gaseous SbCl2(NHtBu), name: (tert-butylamido)dichloroantimony by ωB97M-V//ωB97X-D3(BJ) (remark: the ion is at best metastable) -> cation relaxation energy (E_relaxed − E_neutral geometry) -0.64 eV
free-standing (001) slab of polar orthorhombic (Pca21) HfO₂ with 6 cation layers, polar axis along c, 1×2 cell, F⁻ adsorption on the positive face and F-for-O substitution on the negative face, 1 of each per 52 Å² cell by one-shot HSE06 on r²SCAN+rVV10 orbitals and geometries (remark: not checked against measurements; includes the effect of the field from its faces' net charge; rough, as the bare film leaves this phase) -> per-pair energy of placing charges on the bare film's surfaces by reaction with HF and elimination of H₂O (negative means energetically favourable) 0.091 eV
Ti₃SiC₂ in P6₃/mmc, #194, Bi-for-Ti substitution, most favorable crystallographically distinct site by PBEsol on r²SCAN geometries (remark: not checked against measurements) -> defect formation energy of dissolved Bi, chemical potentials fixed by bulk Bi and bulk Ti 6.16 eV
BeTe in F4̄3m, #216, tensile loading in the [110] direction, uniaxial stress state by DFT (r2SCAN) -> elastic strain energy per atom under a tensile strain of 1% 0.7 meV atom⁻¹, elastic strain energy per atom under a tensile strain of 2.5% 4.5 meV atom⁻¹, elastic strain energy per atom under a tensile strain of 5% 16.9 meV atom⁻¹, elastic strain energy per atom under a tensile strain of 7.5% 35.9 meV atom⁻¹, elastic strain energy per atom under a tensile strain of 10% 60.3 meV atom⁻¹, elastic strain energy per atom under a tensile strain of 12.5% 89.0 meV atom⁻¹
clean wurtzite ZnO(101̄0) surface, reaction SiH3(NiPr2) → SiH3* + NiPr2* (dissociative adsorption), slab model with a 1.34 nm² lateral cell by RPBE//r²SCAN+rVV10 (remark: not checked against measurements; charge probably enters the slab's conduction band, so it's sensitive to the k-mesh and method) -> product energy referenced to the separated reactants, at the energetically preferred site found 0.23 eV
HfSiO₄ in I4₁/amd, #141, Al-N pair (Al_Si–N_O), charge +3, spin 1/2, about C1 symmetry, nucleus: O with 1 Si at 1.63 Å and 2 Hf at 2.11 to 2.33 Å, 2.85 Å from the atom with the most spin by hybrid DFT (HSE06) -> ¹⁷O isotropic hyperfine coupling constant -3.85 MHz, electron–nuclear dipolar coupling constant T for ¹⁷O (A∥ = A_iso + 2T) -1.84 MHz, electric quadrupole interaction constant eQV_zz/h of O-17 -3.07 MHz, EFG asymmetry parameter η 0.89, site spin magnetisation (Voronoi-cell integration) 0.010 electrons, s-orbital spin population in the atom's PAW sphere 0.001 electrons
Pt_3 on F-terminated TiN(111), F filling every site of the next N layer, lowest-energy configuration found, surface reaction allowed by r²SCAN+rVV10 (remark: this method missed its lab check; it reacts with the surface, and a lower structure may well be missing; an idealized termination) -> binding energy per atom relative to isolated adatoms (positive = bound) 0.94 eV, formation energy per metal atom (reference: bulk metal) 1.17 eV
aqueous cleavage of the Si-Ge bond of SiH2-Ge on an edge of a ten-atom cage cut from silicon and capped with H, as on a (100) face, with Si elsewhere (a cluster model of SiGe) by HF2⁻, associative attack at 1 molar etchant, with 3 more water molecules included explicitly by B3LYP-D4/C-PCM (remark: this method missed its lab check; rough, as its top isn't a saddle; ωB97M-V's barriers for Ge and SiGe are far above those from measured etch rates) -> rise in G at 25 °C evaluated between the same two points as the ωB97M-V barrier 97.3 kJ/mol
the reaction Sc(cyclo[C(CH2)CHCHCHCH])(MeCp)2* → Sc(MeCp)2* + cyclo[C(CH2)CHCHCHCH]* on Sc/Si-terminated ScSi(010) (axes c < a < b) by harmonic transition-state theory on r²SCAN+rVV10//rev-vdW-DF2 (remark: the same calculation in rev-vdW-DF2 missed its lab check on barriers; an adsorbate's ring lies on the surface, and has nearly left its metal) -> log10 of the rate constant of the forward reaction in s⁻¹ at 200 °C 8.7, log10 of the rate constant of the forward reaction in s⁻¹ at 300 °C 9.6, log10 of the rate constant of the forward reaction in s⁻¹ at 400 °C 10.2
C in Fd-3m, Al on C's site next to a vacancy of C, charge -2, spin 1/2, about C2h symmetry, nucleus: C with 4 C at 1.53 to 1.55 Å, 2.45 Å from the atom with the most spin, mean of 4 alike by r²SCAN on HSE06 geometries -> site spin magnetisation (Voronoi-cell integration) 0.012 electrons
(0001) surface of β-Si₃N₄ bearing 6.0 NH₂ and 6.0 NH per square nanometer, band of the Si-Cl stretch of Cl bonded to Si (one mode per cell) at the reacting site after the step N-H* + SiMe3Cl → N-SiMe2Cl* + CH4, computational cell 1.5 nm² in area by HSE06-D3(BJ) (remark: the product may have lower forms) -> bond length averaged over the stretching bonds 2.101 Å
borophosphosilicate glass (Si₂₈B₆P₄O₇₅, B:P:Si = 3:2:14), reaction P-O + CH3OH → P-OCH3 + H-O of one molecule with one P-O bond, for one 1.58 Å P–O bond chosen for a low-energy transition state, attacked P bonded to 4 O, leaving O bonded to 1 P and 1 Si with a bond angle of 137° by r²SCAN on r²SCAN+rVV10 geometries (remark: the same calculation in r2SCAN+rVV10 missed its lab check on reaction energies; the glass is a bond-switching model) -> E(product) − E(empty glass) − E(free molecule) -0.31 eV
N₂ adsorbed on Ru(0001) precovered with 1.3 hfac per nm², 1.59 nm² cell, hfac: hexafluoroacetylacetonate by optB88-vdW//rev-vdW-DF2 (remark: the same calculation in rev-vdW-DF2 missed its lab check on clean surfaces) -> adsorption energy, with more negative values meaning stronger binding -0.80 eV
zinc-blende SiGe in F-43m, vacancy of Ge next to a vacancy of Ge, an ordered alloy, net spin 0 μB at charge 0 and 1 μB at charge -1 by DFT (r2SCAN) (remark: the same atoms are lower as another defect; the spin is unsure; may be a broken-symmetry spin state; such energies were too low in their lab check) -> vertical emission energy for recombination of a conduction band electron with the defect in charge state 0 0.42 eV, vertical photoionization energy for electron emission from charge state -1 0.64 eV, classical (Franck-Condon) emission energy for radiative hole capture at charge -1 0.13 eV, vertical optical ionization energy, hole to the valence band, initial charge state 0 0.36 eV
sixth intermediate in the aqueous oxidation of the Cd-Te bond of Cd(OH)(H2O)2-TeH (a cluster model of CdTe) by H2O2, 3 further explicit waters, etchant at 1 mol/L, multistep oxidation; at this point: with the bond whole and a new group other than water on the metal after the oxidant has split by B3LYP-D4/C-PCM -> length of the Cd–Te bond to the leaving group 2.849 Å
GaN(0001), with three Cl for every four top Ga atoms, etch step *GaCl2 + *N + HF(g) + HF(g) → *GaCl2-F + *N-H + HF(g), where F is shared with Ga and Ga (HF splitting its H-F bond over GaCl2 and N, with a second HF as the proton's relay), 1.05 nm² cell by r²SCAN+rVV10 (remark: not checked against measurements; a higher saddle may lie on the way; other bonds change too; the polar slab has an unscreened field; the product isn't quite the equation's; the saddle covers only a later part of the step; the saddle covers only part of the step) -> reverse barrier height referenced to an intermediate 0.78 eV